| Formula | Case | Functional | Remark | E$_{removal}$ (easiest site found, any ligands from the surface) [eV] |
|---|---|---|---|---|
| bare Si0.5Ge0.5(100), with buckled dimers (p(2×2)) | removal of one surface atom as Ge(g), lateral cell area of 1.23 nm² | HSE06//r2SCAN+rVV10 | not checked against measurements; an upper bound; one random arrangement of the alloy | 4.98 |
| GaN(0001) with 75% of the surface Ga atoms terminated by OH and 25% by H$_2$O, after replacement of 2.9 OH/nm² with Cl | removal of one surface atom as GaCl3(g), lateral cell area of 1.05 nm² | RPBE//r2SCAN+rVV10 | not checked against measurements; an upper bound; the polar slab has an unscreened field; the starting surface has a lower form | 4.43 |
| Mo(100) surface carrying 20.2 adsorbed chlorine atoms per nm², with no termination before adsorption | removal of one surface atom as MoCl(g), lateral cell area of 0.79 nm² | rev-vdW-DF2//r2SCAN+rVV10 | not checked against measurements; a rebuilt layer, which a real surface needn't reach; an upper bound; its electronic state is in doubt | 5.07 |
| initially bare Al(110), after adsorbing 6.7 H per nm² | removal of one surface atom as AlH(g), 0.90 nm² cell | RPBE//r2SCAN+rVV10 | not checked against measurements; a rebuilt layer, which a real surface needn't reach; an upper bound | 2.91 |
| fluorinated α-Al2O3(0001), with 15.3 bridging F per nm², after adsorbing 0.7 HF per nm² | removal of one surface atom as AlF3(g), 1.37 nm² cell | r2SCAN+rVV10 | not checked against measurements; an upper bound | 3.78 |
| pristine MgO(100) after adsorption of 5.7 HBr/nm² | removal of one surface atom as MgBr2(g), lateral cell area of 1.41 nm² | r2SCAN+rVV10 | not checked against measurements; a rebuilt layer, which a real surface needn't reach; an upper bound | 2.87 |
| Cu(110) surface carrying 8.4 adsorbed hydrogen atoms per nm², with no termination before adsorption | removal of one surface atom as CuH(g), lateral cell area of 0.72 nm² | RPBE//r2SCAN+rVV10 | not checked against measurements; an upper bound | 2.63 |
| initially bare NiSi(010) surface (Pnma, shortest axis b) at an adsorbed Cl coverage of 10.6 nm⁻² | removal of one surface atom as NiCl2(g), lateral cell area of 1.13 nm² | rev-vdW-DF2//r2SCAN+rVV10 | not checked against measurements; a rebuilt layer, which a real surface needn't reach; an upper bound; the starting surface has a lower form | 4.20 |
| initially bare InP(110), after adsorbing 10.9 H per nm² | removal of one surface atom as PH3(g), 1.47 nm² cell | r2SCAN+rVV10 | not checked against measurements; a rebuilt layer, which a real surface needn't reach; an upper bound | 0.94 |
| monolayer MoS2, after replacing 8.6 S per nm² by Cl | removal of one surface atom as MoCl5(g), 1.40 nm² cell | r2SCAN+rVV10 | not checked against measurements; a rebuilt layer, which a real surface needn't reach; an upper bound | 9.09 |
| OH-terminated amorphous SiO$_2$ (restructured, HF uptake of 1.4 molecules nm⁻²) | removal of one surface atom as H2O(g), lateral cell area of 1.45 nm² | rev-vdW-DF2//r2SCAN+rVV10 | not checked against measurements; a rebuilt layer, which a real surface needn't reach; an upper bound; one patch of a glass that a learned potential made | 0.80 |
| rearranged form of amorphous InGaZnO4 with OH, after replacing 1.7 OH per nm² by Cl | removal of one surface atom as ZnCl2(g), 1.16 nm² cell | rev-vdW-DF2//r2SCAN+rVV10 | not checked against measurements; an upper bound; one patch of a glass that a learned potential made | 4.07 |
| surface-fluorinated rutile-type SnO$_2$(110) with initial F densities of 4.7 nm⁻² (terminal) and 4.7 nm⁻² (bridging), after HF adsorption to 0.8 nm⁻² | removal of one surface atom as SnF4(g), lateral cell area of 1.29 nm² | RPBE//r2SCAN+rVV10 | not checked against measurements; an upper bound; sensitive to the slab's thickness | 2.89 |
| OH/H-terminated Si(100)-(2×1), one OH and one H per dimer with the OH all on one side of the row, with 2.5 OH per nm² replaced by Cl | removal of one surface atom as SiCl(g), lateral cell area of 1.18 nm² | RPBE//r2SCAN+rVV10 | not checked against measurements; an upper bound | 5.15 |
| initially bare AlN(10-10), after adsorbing 6.5 HBr per nm² | removal of one surface atom as AlBr3(g), 0.93 nm² cell | HSE06//r2SCAN+rVV10 | not checked against measurements; an upper bound | 3.66 |
| 4H-SiC(0001), with one H on each top Si atom, after adsorbing 2.0 O per nm² | removal of one surface atom as CO2(g), 0.98 nm² cell | rev-vdW-DF2//r2SCAN+rVV10 | not checked against measurements; a rebuilt layer, which a real surface needn't reach; an upper bound; on the hexagonally stacked one of this polytype's two terraces | 6.73 |
| hydroxylated anatase TiO2(001), with 4.7 terminal OH per nm², after adsorbing 0.8 HCl per nm² | removal of one surface atom as H2O(g), 1.28 nm² cell | HSE06//r2SCAN+rVV10 | not checked against measurements; a rebuilt layer, which a real surface needn't reach; an upper bound | 0.55 |
| Ru(0001) surface carrying 11.9 adsorbed oxygen atoms per nm², with no termination before adsorption | removal of one surface atom as RuO4(g), lateral cell area of 0.76 nm² | rev-vdW-DF2//r2SCAN+rVV10 | not checked against measurements; an upper bound | 7.47 |
| hydroxylated wurtzite ZnO(0001) with 5.6 bridging OH per nm², after adsorbing 5.5 HF per nm² | removal of one surface atom as ZnF2(g), lateral cell area of 1.08 nm² | HSE06//r2SCAN+rVV10 | not checked against measurements; a rebuilt layer, which a real surface needn't reach; an upper bound; the polar slab has an unscreened field | 3.68 |
| initially bare Ge(100), with buckled dimers (p(2×2)), after adsorbing 4.7 Br per nm² | removal of one surface atom as GeBr4(g), 1.28 nm² cell | HSE06//r2SCAN+rVV10 | not checked against measurements; an upper bound | 4.10 |
| initially bare TiN(100), after adsorbing 1.4 O per nm² | removal of one surface atom as NO(g), 0.71 nm² cell | rev-vdW-DF2//r2SCAN+rVV10 | not checked against measurements; a rebuilt layer, which a real surface needn't reach; an upper bound | 6.92 |
| initially bare Ir(111), after adsorbing 11.8 H per nm² | removal of one surface atom as IrH(g), 0.76 nm² cell | RPBE//r2SCAN+rVV10 | not checked against measurements; an upper bound | 6.35 |